DFT results

Hf on Al's site next to Y on Al's site in wurtzite AlN (P63mc) (charge 0, spin 1/2, about C1 symmetry, nucleus: N with 2 Al at 1.82 to 1.84 Å, 1 Hf at 2.02 Å and 1 Y at 2.19 Å, 2.02 Å from the atom with the most spin) was studied in DD-PBE0 on HSE06 geometries, where its isotropic hyperfine parameter A_iso of ¹⁴N equals 1.40 MHz, its axial part b of the ¹⁴N hyperfine interaction (A∥ = a_iso + 2b) equals 1.89 MHz, its quadrupolar coupling constant CQ for nitrogen-14 equals 0.98 MHz and its Voronoi atomic spin population ρ equals 0.056 electrons.
Within r2SCAN on HSE06 geometries, Cd_Ga-F_i in wurtzite GaN (P63mc, #186) (charge -1, spin 1/2, about C1 symmetry, nucleus: N with 3 Ga at 1.88 to 2.02 Å and 1 Cd at 2.52 Å, with the most spin) (remark: in a test radical the isotropic part was over 25% off the all-electron value) is found to have an isotropic hyperfine parameter A_iso of ¹⁴N of 48.3 MHz and an axial part b of the ¹⁴N hyperfine interaction (A∥ = a_iso + 2b) of 34.0 MHz.